compound & symmetry & system & functional & remark & result \\
\hline
4H-SiC & P63mc & P on C's site next to a vacancy of Si, on the hexagonal site of C and the quasi-cubic site of Si, net spin 1 μB at charge -2 and 0 μB at charge -3, in a metastable form at charge -3 & DFT-r2SCAN & the same atoms are lower as another defect; such values missed their lab check & Franck–Condon shift dFC in charge state -2, from the geometry of charge state -3 0.29 eV; Huang-Rhys parameter for charge state -2, from the relaxed geometry of charge state -3 5.8; effective phonon energy at charge -2, -2/-3 configuration coordinate 39 meV; Franck–Condon shift dFC in charge state -3, from the geometry of charge state -2 0.31 eV; Huang-Rhys parameter for charge state -3, from the relaxed geometry of charge state -2 5.9; effective phonon energy at charge -3, -2/-3 configuration coordinate 43 meV \\
InGaZnO4 & P2/m & Li on Zn's site next to a vacancy of O, with its cations ordered, on the O site with 3 In + 1 Zn neighbours at a mean 2.12 Å, net spin 0 μB at charge +1 and 1 μB at charge 0, in a metastable form at charge +1 & DD-r2SCAN & one charge is never the lowest (negative U); such values missed their lab check & Franck–Condon shift dFC in charge state +1, from the geometry of charge state 0 1.10 eV; Huang-Rhys parameter for charge state +1, from the relaxed geometry of charge state 0 46; effective phonon energy at charge +1, +1/0 configuration coordinate 20 meV; effective phonon energy at charge 0, +1/0 configuration coordinate 20 meV; 0 K emission peak width (FWHM) for capture of a VBM hole by the 0 charge state 0.44 eV \\
wurtzite ZnO & No. 186 & Pd-for-Zn substitution, total spin moment of 3 μB in the +1 charge state and 2 μB in the 0 charge state & HISS & such values missed their lab check & Franck–Condon shift dFC in charge state +1, from the geometry of charge state 0 0.85 eV; Huang-Rhys parameter for charge state +1, from the relaxed geometry of charge state 0 23; effective phonon energy at charge +1, +1/0 configuration coordinate 32 meV; Franck–Condon shift dFC in charge state 0, from the geometry of charge state +1 0.92 eV; Huang-Rhys parameter for charge state 0, from the relaxed geometry of charge state +1 25; effective phonon energy at charge 0, +1/0 configuration coordinate 32 meV \\
monoclinic HfO2 & P21/c & interstitial N, net spin 0 μB at charge +1 and 1 μB at charge 0, in a metastable form at charge 0 & DFT-r2SCAN & from an extrapolated curve; such values missed their lab check & Franck–Condon shift dFC in charge state 0, from the geometry of charge state +1 3.52 eV \\